Simulation summary

rhombohedral Ag2TcBr6 (R-3, rhombohedral) / r2SCAN / near-Fermi-level density of states (DOS, window half-width ≈ 0.2 eV): 1.056 states/eV per atom
Ir (R-3m), (0001) surface, 13.3 Å film / r2SCAN+SOC / near-Fermi-level density of states (DOS, window half-width ≈ 0.2 eV): 1.153 states/eV per atom
orthorhombic IrCo (Pnma, orthorhombic), (010) slab, 8.4 Å film / HISS / near-Fermi-level density of states (DOS, window half-width ≈ 0.2 eV): 0.364 states/eV per atom / spin polarization around the Fermi energy: -11.60 % / maximum atom-resolved spin moment: 2.500 μ_B
orthorhombic Ru3Ir (Imm2, orthorhombic), (100) slab, 5.4 Å film / PBEsol / near-Fermi-level density of states (DOS, window half-width ≈ 0.2 eV): 1.439 states/eV per atom
Cu2Al, (001) surface slab, about 11 Å thick, with In for the outermost Al / PBEsol / near-Fermi-level density of states (DOS, window half-width ≈ 0.2 eV): 0.354 states/eV per atom
Mg2Y3In (P4/mmm), (110) surface, 8.0 Å film / PBEsol / near-Fermi-level density of states (DOS, window half-width ≈ 0.2 eV): 1.096 states/eV per atom
tetragonal CaLa2Cu2O6 (I4/mmm, tetragonal), (101) slab, 7.4 Å film / r2SCAN / near-Fermi-level density of states (DOS, window half-width ≈ 0.2 eV): 0.437 states/eV per atom
TaSn2Se6 (C2/m), sheet, 2 layers / LDA / near-Fermi-level density of states (DOS, window half-width ≈ 0.2 eV): 0.214 states/eV per atom
hexagonal VNbCSn (P-6m2, hexagonal) / PBEsol / near-Fermi-level density of states (DOS, window half-width ≈ 0.2 eV): 0.569 states/eV per atom / polycrystalline shear modulus in the Voigt-Reuss-Hill approximation: 89.52 GPa / Hill Young's modulus EH: 228.9 GPa / c11: 281.0 GPa / c12: 110.9 GPa / c13: 122.2 GPa
trigonal PdAg5Sn2 (P3m1, trigonal), (11-20) slab, 7.7 Å film / MVS (remark: doubtful) / near-Fermi-level density of states (DOS, window half-width ≈ 0.2 eV): 0.347 states/eV per atom
Ba4LaO5 (I4) / PBEsol / near-Fermi-level density of states (DOS, window half-width ≈ 0.2 eV): 0.209 states/eV per atom / polycrystalline shear modulus in the Voigt-Reuss-Hill approximation: 38.69 GPa / Hill Young's modulus EH: 99.46 GPa / c11: 135.8 GPa / c12: 53.21 GPa / c13: 50.13 GPa
NiCuIn4, (101) surface slab, about 7 Å thick ({111} on the underlying cubic axes) / HSE06 / near-Fermi-level density of states (DOS, window half-width ≈ 0.2 eV): 0.417 states/eV per atom
tetragonal V3Al (P4/mmm, tetragonal), (110) slab, 4.3 Å film / SOGGA / near-Fermi-level density of states (DOS, window half-width ≈ 0.2 eV): 1.505 states/eV per atom
tetragonal RhCu5 (P4/mmm, tetragonal) / vdW-DF-cx / near-Fermi-level density of states (DOS, window half-width ≈ 0.2 eV): 0.667 states/eV per atom
tetragonal LaSnO (P4/nmm, tetragonal), (100) slab, 8.1 Å film / PBEsol / near-Fermi-level density of states (DOS, window half-width ≈ 0.2 eV): 0.244 states/eV per atom
Ag2ZnIn (I4/mmm) / GAM / near-Fermi-level density of states (DOS, window half-width ≈ 0.2 eV): 0.284 states/eV per atom / ⟨vF⟩: 11.25 10⁵ m/s